Task: estimate the r²SCAN result for a Zn atom (bonded to 4 O; 2.47 Å from the defect) at interstitial H (charge -1; as a hydroxyl; nearest metals Zn at 2.2 Å, Zn at 2.4 Å, Zn at 2.5 Å, In at 3.0 Å and In at 3.1 Å) in a-InGaZnO (In:Ga:Zn = 3:2:1) (remark: such values missed their lab check; a learned potential made the glass; the structure isn't a minimum in HSE06; it may ionize in a larger cell; metals trap two of the electrons, and in HSE06 such forms are almost never as stable as charge +1).
Answer: ⁶⁷Zn quadrupole coupling C_Q (eQV_zz/h) 36.8 MHz and η$_Q$ 0.31

Task: estimate the r²SCAN result for a self-supporting film (orientation (111), thickness 0.71 nm) of cubic gold (Au) (Fm-3m) (thickness: 3 atomic layers, adsorbate: Cl (ordered, top side only), coverage: 6.8 atoms/nm²).
Answer: electronic density of states D(E$_F$) per atom of the conducting material 0.418 states/(eV atom)

Task: estimate the CCSD(T) with measured sublimation enthalpies and rev-vdW-DF2's formation energy of the solid result for the reaction W(C6H6)2(g) + 5 SiH2I2(g) → WSi2(s) + 3 SiI2(g) + 6 C2H2(g) + 3 H2(g) + 4 HI(g).
Answer: change in enthalpy on reaction, ΔH, at 298 K 15.64 eV

Task: estimate the GGA-PBEsol result for the band of the C-H stretch of CH bonded to two C and three Mo (the lower in wavenumber of 2 such; one mode per cell) at the reacting site after the step Pt(MeCp)Me3 → Pt(MeCp)Me2* + Me* on pristine Mo(110) (cell area 1.1 nm²) (remark: other bonds also changed, which the equation doesn't show; the product may have lower forms).
Answer: mean internuclear distance r of the bonds taking part in the stretch 1.119 Å

Task: estimate the PBEsol ΔSCF on r²SCAN+rVV10 geometries result for a C atom (in C8H13Pt; bonded to 3 H and Pt, and to 2 Ta of the surface) of reacted Pt(MeCp)Me3 (split into C8H13Pt (on Ta) and CH3 (on Ta)) on bare Ta(110) (coverage 0.81 per nm²) (remark: not checked against measurements; other products may be lower).
Answer: C 1s XPS chemical shift vs. C bonded to 3 H and Pt in gas-phase (MeCp)PtMe3 (adsorbate-free surface work function added) -0.36 eV

Task: estimate the optB88-vdW//rev-vdW-DF2 result for the reaction Ni(tmeda)Cl2(g) → Ni(s) + tmeda(g) + Cl2(g) (tmeda: tetramethylethylenediamine) (remark: this method missed its lab check, putting depositions too far uphill).
Answer: electronic reaction energy ΔE$_r$ 2.51 eV, reaction free energy at 200 °C with each gas at 1 bar 1.56 eV, reaction free energy at 300 °C with each gas at 1 bar 1.39 eV and reaction free energy at 400 °C with each gas at 1 bar 1.22 eV

Q: What does r²SCAN give for Ag on B's site in zinc-blende BP (F-43m)?
A: The Bader charge on Ag for defect charge state q = +1 is 0.04 e, the Bader charge on Ag for defect charge state q = 0 is -0.03 e and the Bader charge on Ag for defect charge state q = -1 is -0.06 e.

Task: estimate the r²SCAN on r²SCAN+rVV10 geometries result for a surface C atom (bonded to 3 H, and to O of the adsorbate; 1.0 Å below the adsorbate-free surface's top heavy atom) beside reacted O2 (turned into CH3O2 (with CH3 from the slab, on Si)) on a-SiO$_2$ with 2.1 OSiMe3/nm² and 2.1 OH/nm² (surface coverage 0.69 nm⁻²) (remark: one small patch, and a learned potential made the glass; the surface is metastable, as it has a lower form; other products may be lower).
Answer: C Bader charge (ground state) 0.50 e and net Bader charge of the core-ionized carbon atom, core-hole charge included -0.58 e

Q: What does HSE06 on r²SCAN geometries give for an O atom (bonded to 1 In and 3 Zn; 2.73 Å from the defect) at an O vacancy holding one H (charge -1; as H on metal; the missing O was bonded to 1 Ga and 2 Zn; nearest metals Zn at 1.6 Å, Ga at 1.7 Å, Zn at 2.1 Å, Zn at 3.2 Å and Ga at 3.3 Å) in a-InGaZnO (In:Ga:Zn = 1:1:2) (remark: such values missed their lab check; a learned potential made the glass; it may ionize in a larger cell; metals trap two of the electrons, and in HSE06 such forms are almost never as stable as charge +1)?
A: The ¹⁷O C_Q is 3.71 MHz.

Task: estimate the PBEsol on r²SCAN+rVV10 geometries result for a freestanding (010)-oriented Hf$_{0.5}$Zr$_{0.5}$O$_2$ thin film 6 cation layers thick, cut from the ferroelectric orthorhombic Pca2_1 phase (spontaneous polarization along c, alternate-plane Hf/Zr ordering, 2×1 surface cell, unterminated, 2 Gd_Hf and 1 V_O in a 53 Å² cell, dopants in the central cation layers) (remark: not checked against measurements; the doped film is only metastable; includes a rearrangement of a face).
Answer: E$_{sol}$ (from bixbyite Gd$_2$O$_3$, releasing m-HfO$_2$) -0.189 eV per Gd and absolute value of the change in the vacuum potential jump on dopant incorporation 0.06 eV

Q: What does r²SCAN give for an In atom (bonded to 6 O; 3.27 Å from the defect) at interstitial H (charge -1; as a hydroxyl; nearest metals In at 2.7 Å, In at 2.8 Å, Zn at 2.9 Å, In at 3.2 Å and In at 3.3 Å) in amorphous In-Ga-Zn oxide (In:Ga:Zn = 10:1:1) (remark: such values missed their lab check, which had only other elements; a learned potential made the glass; it may ionize in a larger cell; metals trap two of the electrons, and in HSE06 such forms are almost never as stable as charge +1)?
A: The ¹¹⁵In NMR quadrupolar coupling parameter C_Q is 236 MHz and the η$_Q$ is 0.47.

Q: What does HSE06 ΔSCF on r²SCAN+rVV10 geometries give for a C atom (bonded to 3 H and C; 2.9 Å above the adsorbate-free surface's top heavy atom; one of 2 alike) of intact adsorbed AlEt3 on clean GaAs(110) slab (surface coverage 0.74 nm⁻²) (remark: its lab check passed, but had no case like this; partly dissociated, with a bond stretched by over 18%)?
A: The C 1s core ionization energy (relative to the vacuum level of the surface with no adsorbate, calibrated using one experimental peak) is 289.56 eV.

Q: What does HSE06 ΔSCF on r²SCAN+rVV10 geometries give for a surface Ti atom (bonded to 5 O, and to I of the adsorbate; 0.8 Å below the adsorbate-free surface's top heavy atom; one of 2 alike) beside intact adsorbed SiH2I2 on bare (101) surface of anatase TiO$_2$ (surface coverage 0.86 nm⁻²) (remark: its lab check passed, but had no case like this; at best metastable, as a reacted form is lower; less sure for a transition metal in a compound)?
A: The titanium 2p3/2 core-electron binding energy shift (ΔCEBE) from the same level in the substrate is -0.21 eV.

Task: estimate the HISS result for a defect pair of zirconium substituting for gallium and a gallium-site vacancy in monoclinic gallium(III) oxide (on Ga bonded to 4 O at 1.84 Å on average and Ga bonded to 4 O at 1.84 Å on average, magnetization 1 μB per cell at charge +1 and 2 μB per cell at charge 0, not the lowest-energy form at charge +1) (remark: it has rearranged away from the named sites; one charge is never the lowest (negative U); may be a broken-symmetry spin state; its two charges lie on unlike sites; this method missed its lab check).
Answer: ε(+1/0) − E$_v$ 0.83 eV and E$_c$ − ε(+1/0) 4.56 eV

Q: What does r²SCAN+rVV10 give for the band of the symmetric Al-O stretch of O bonded to three Al (mixed with the motion of the slab's own bonds; one mode per cell) at the reacting site after the step MoO2Cl2 → MoOCl2* + O* on bare Al(111) (1.1 nm² cell) (remark: not checked against measurements; the product may have lower forms)?
A: The I$_{IR}$ per cell (E ⊥ surface) is 1.8 km/mol.

Q: What does r²SCAN+rVV10 give for Mn_3 cluster on the clean TaC(100) surface (most stable cluster geometry obtained, surface reaction not included) (remark: this method missed its lab check; its magnetic state differs between methods)?
A: The average adatom–adatom binding energy per atom of the cluster, isolated-adatom reference (positive = attractive) is 0.59 eV, the energy to remove one atom from the cluster as an isolated adatom is 0.88 eV and the per-atom atomisation energy of the adsorbed cluster into gas-phase atoms, leaving the clean slab is 2.78 eV.

Q: What does RPBE on r²SCAN geometries give for Ga_Ni in a-Ni$_{50}$Zr$_{50}$ (sample mean, one value per site) (remark: not checked against measurements; a learned potential made the glass; only 2 sites gave a value)?
A: The substitutional energy with respect to bulk gallium and bulk nickel is 0.11 eV.

Task: estimate the RPBE//rev-vdW-DF2 result for the reaction CO* → C* + O* on Al-terminated RuAl(100) precovered with 11.2 CO per nm² (1.07 nm² cell) (remark: the surface itself rearranges).
Answer: forward activation barrier from the adsorbed reactant 3.35 eV and E$_{TS}$ relative to the gas-phase reactant 3.37 eV

Task: estimate the transition-state theory on r²SCAN+rVV10 result for the reaction AlMe2* → AlMe* + Me* (further dissociation; following AlMe3 → AlMe2* + Me*; the grafted Al is bonded to two Si of the surface) on bare Si(100)-p(2×2) with buckled dimers (1.18 nm² supercell) (remark: not checked against measurements).
Answer: base-10 logarithm of the rate constant in s⁻¹ for crossing the activation barrier at 100 °C 5.6, base-10 logarithm of the rate constant in s⁻¹ for crossing the activation barrier at 200 °C 7.2, base-10 logarithm of the rate constant in s⁻¹ for crossing the activation barrier at 300 °C 8.2 and base-10 logarithm of the rate constant in s⁻¹ for crossing the activation barrier at 400 °C 8.9

Task: estimate the one-shot HSE06 on r²SCAN+rVV10 orbitals and geometries result for an unsupported 8-cation-layer Hf$_{0.5}$Zr$_{0.5}$O$_2$ (100) slab cleaved from the tetragonal P42/nmc phase (3 O replaced (2 F for each) per 37 Å² surface cell per side, layer-by-layer Hf/Zr ordering, indices of the 3.6 × 3.6 × 5.2 Å bulk cell) (remark: not checked against measurements; it may have no barrier to the lower form; only metastable; the k-mesh can miss a band edge).
Answer: electron affinity measured from the bulk E$_C$ to the lower of the two surface vacuum levels 4.58 eV

Q: What does ωB97X-D3(BJ) give for the transition state for the gas-phase protolysis reaction SiCl(NH$_2$)$_3$ + NH$_3$ → Si(NH$_2$)$_4$ + HCl (step 1 of 2 along the singlet reaction coordinate)?
A: The length of the Si–Cl bond that is cleaved in the reaction is 2.66 Å, the Mayer bond order for the silicon–chlorine bond that undergoes cleavage in the reaction is 0.46, the length of the H–N bond that is cleaved in the reaction is 1.03 Å, the Mayer bond order for the hydrogen–nitrogen bond that undergoes cleavage in the reaction is 0.89, the Si-N internuclear distance for the bond formed in going from reactants to products is 1.90 Å and the Mayer bond order for the silicon–nitrogen bond established in the course of the reaction is 0.74.

Q: What does r²SCAN + harmonic transition-state theory give for a near-interface Si dangling bond with two O and one Si back-bonds at SiO$_2$ on Si(110) (1.4 Å into the amorphous SiO2 from interface 1, total charge 0, reaction: among the atoms of Si• + H2S, a step that breaks S-H and forms Si-H) (remark: one path at one site in one model; a more direct path may be much lower; the products have a lower arrangement; only H's modes are counted; no tunnelling; not checked against measurements)?
A: The ratio of reverse rate constants for H and D, k$_r$(H)/k$_r$(D), at 125 °C is 2.3 and the ratio of reverse rate constants for H and D, k$_r$(H)/k$_r$(D), at 400 °C is 1.8.

Task: estimate the LDA + Kubo-Greenwood on PBEsol geometries result for randomly placed Nb atoms on Ru sites in Ru (P63/mmc) (12.0 per 100 lattice sites, atoms at rest, averaged over directions).
Answer: ρ$_0$ 34.3 micro-ohm cm and residual electrical resistivity normalized by defect concentration 2.9 μΩ cm per % of sites

Task: estimate the r²SCAN molecular dynamics result for the recoil ejection of H from the surface of rearranged form of bare monoclinic HfO2(001), then modified (added HCl: 0.9 per nm²) (single trajectory, topmost H bonded to 1 surface O atom and given 5.566 eV of kinetic energy along the outward normal, 1.06 nm² supercell, T = 0 K).
Answer: outward normal displacement of H at t = 1.82 fs 0.53 Å, outward normal displacement of H at t = 4.69 fs 1.04 Å, outward normal displacement of H at t = 9.85 fs 1.54 Å and outward normal displacement of H at t = 17.45 fs 2.06 Å

Q: What does rev-vdW-DF2 on r²SCAN+rVV10 geometries give for lone vanadium adatom on suspended monolayer 1H-MoSe$_2$ with one Mo vacancy and its entire first Se coordination shell of six atoms also vacant (remark: not checked against measurements; the top is a crossing of two electronic states; the empty opening is metastable; a trap on the path costs more to leave; leaving the opening costs more; this method shows no barrier at that structure)?
A: The out-of-plane migration barrier through the layer from the landing site is -0.06 eV.

Task: estimate the r²SCAN+rVV10 result for GaN (wurtzite), Zn content 16.7% and Hf content 16.7% of cation sites (biaxially strained (+2%) (0001) film, single Ga$_{32}$Zn$_8$Hf$_8$N$_{48}$ SQS, coherent polarization reversal through the layered hexagonal phase) (remark: this method missed its lab check; real films switch at far lower fields).
Answer: intrinsic switching field from the maximum slope of the energy path, forward 24.4 MV/cm and intrinsic coercive field from max. dE/dP along the path, backward switching 24.4 MV/cm

Q: What does r²SCAN+rVV10//rev-vdW-DF2 give for the surface step H$_2$* → 2 H* over Si-terminated NiSi$_2$(111) carrying 13.0 Ni per nm² (surface cell area 1.15 nm²) (remark: the same calculation in rev-vdW-DF2 missed its lab check on clean surfaces' barriers; it binds differently on the clean surface)?
A: The transition-state energy relative to that on the clean surface, both referenced to the gas phase is -0.98 eV.

Q: What does r²SCAN+rVV10 give for a bilayer of GaSe-type Ga2SSe (S-Ga-Ga-Se from the bottom) on SnS2 in AbC BccB stacking (site order bottom to top, uppercase = anion, coherently strained layers) (remark: not checked against measurements)?
A: The energy of the top of the valence band measured from the vacuum level on the upper side, at 0.21 of the distance from Γ to K is -6.086 eV, the VBM weight on layer 1 from the bottom is 8 %, the VBM weight on layer 2 from the bottom is 92 %, the E$_C$(M) − E$_{vac}$,top is -4.956 eV, the wavefunction weight on layer 1 from the bottom at the conduction band edge E$_c$ is 98 % and the wavefunction weight on layer 2 from the bottom at the conduction band edge E$_c$ is 2 %.

Q: What does LAK + Landauer transport give for molybdenum substituting for Al at the (211) twin boundary in θ-CuAl$_2$ (segregant areal density 1.36 nm^-2) (remark: the same calculation in r2SCAN missed its lab check on pure metals' clean boundaries; may include another fault beside the boundary; may not be converged)?
A: The impurity-induced excess boundary resistance (resistance × area) is 0.106 fΩ m², the resistance-area product is 1.05 fΩ m², the mean electron reflectivity is 49.6 % and the G/A (Landauer) is 0.4705 ×10¹⁵ S/m².

Task: estimate the HSE result for V_Si near the polar-face nitrided SiO$_2$–4H-SiC interface (3.2 Å into the 4H-SiC from interface 1, the Si face, (0001), of 4H-SiC against nitrided SiO2, at a site bonded to 4 C) (remark: one site in one model; one charge is only metastable; this method missed its lab check).
Answer: E$_{opt}$(-3 → -4) above E$_V$ of 4H-SiC 3.63 eV, structural relaxation energy after vertical charging, q = -3 to q = -4 0.39 eV, E$_{opt}$(-4 → -3) above E$_V$ of 4H-SiC 2.89 eV, structural relaxation energy after vertical charging, q = -4 to q = -3 0.35 eV and offset ΔQ of the potential energy minima in the configuration coordinate diagram, -3/-4 0.9 amu^½ Å

Task: estimate the r²SCAN on HSE06 geometries result for nickel substituting for silicon in zinc-blende Si$_{0.5}$Ge$_{0.5}$ (F-43m) (an ordered alloy, charge -1, spin 1/2, about Cs symmetry, nucleus: Ni with 4 Ge at 2.29 to 2.35 Å, part of the defect and with the most spin) (remark: transition-metal guests' couplings missed their lab check; not the lowest state that a search found; not HSE06's ground state; the orbital term is left out, and may be large).
Answer: dipolar hyperfine parameter T for ⁶¹Ni (A$_∥$ = A$_{iso}$ + 2T) 29.5 MHz

Q: What does PBEsol ΔSCF on r²SCAN+rVV10 geometries give for a Mo atom (in Cl3MoO; bonded to O and 3 Cl, and to O of the surface) of reacted MoOCl4 (split into Cl3MoO (on Ir and O) and Cl (on Ir)) on Ir(111) with a quarter monolayer of O adsorbed at fcc hollows in a (2×2) pattern (surface coverage 0.98 nm⁻²) (remark: not checked against measurements; other products may be lower; less sure for a transition metal in a compound)?
A: The ΔBE(Mo 3d5/2) vs. Mo bonded to O and 4 Cl in MoOCl$_4$(g) (adsorbate-free surface work function added) is -4.03 eV.